Computed values

Zn2SnO4 (P4122) with substitutional Sb_Sn on 6.25% of Sn sites, 7.7×10²⁰ /cm³, periodic array of neutral dopants, at the undoped r2SCAN lattice, no spin-orbit coupling by DFT-r2SCAN (remark: the same calculation in HSE06 missed its lab check) → optical effective mass along c (undoped host with as many electrons in rigid bands) 0.403 m_e, optical effective mass perpendicular to c (undoped host with as many electrons in rigid bands) 0.397 m_e